DFT results

tetragonal La<sub>2</sub>Pd<sub>4</sub>GaAl<sub>3</sub> (P-4m2, tetragonal) (-3.6% uniaxial strain along [001]) was studied in HSE06 hybrid DFT, where its uniaxial stress σ (positive in tension) equals -3.161 GPa.